First-principles data

Formula, Space group, System, Method, Result
double perovskite MgLaNaTeO6, -, conduction-band electrons, HSE06+SOC, maximum PF/τ at room temperature 2.9 ×10¹⁰ W/(m K² s); maximum PF/τ at 600 K 7.9 ×10¹⁰ W/(m K² s); maximum PF/τ at 900 K 14 ×10¹⁰ W/(m K² s)
GeSe, "R-3m, rhombohedral", 600 K, r2SCAN+rVV10, a-axis κph within one 100 nm crystallite 3.1 W/mK; lattice thermal conductivity κL of an individual 100 nm crystallite along the b axis 3.1 W/mK; phonon thermal conductivity in the c direction inside one 100 nm grain 0.35 W/mK
HoD3-type TmH3, -, holes in the valence band, HSE, maximum PF/τ at room temperature 2.4 ×10¹⁰ W/(m K² s); maximum PF/τ at 600 K 6.7 ×10¹⁰ W/(m K² s); maximum PF/τ at 900 K 12 ×10¹⁰ W/(m K² s)
SbB2O4F, "P32, trigonal", conduction-band electrons, HSE06+SOC, thermopower at 900 K for a doping level of 1e+18 cm⁻³ -778 μV K⁻¹; thermopower at 900 K for a doping level of 1e+19 cm⁻³ -580 μV K⁻¹; thermopower at 900 K for a doping level of 1e+20 cm⁻³ -382 μV K⁻¹; thermopower at 900 K for a doping level of 1e+21 cm⁻³ -185 μV K⁻¹